Computed values

| Formula | Case | Method | Remark | ¹⁴N Fermi contact hyperfine constant [MHz] | Dipolar hyperfine coupling T of ¹⁴N (A∥ = A_iso + 2T) [MHz] | ¹⁴N NQCC [MHz] | N↑ − N↓ in the atom's Voronoi cell [electrons] |
|---|---|---|---|---|---|---|---|
| beta-silicon nitride | phosphorus on the nitrogen site (PN), charge -1, spin 1/2, on the N site with 3 Si at a mean 1.74 Å, about C1 symmetry, nucleus: N with 3 Si at 1.70 to 1.76 Å, 1.76 Å from the atom with the most spin | DD-PBE0 on HSE06 geometries | this charge is never the stable one | 48.4 | 1.64 | -2.31 | 0.056 |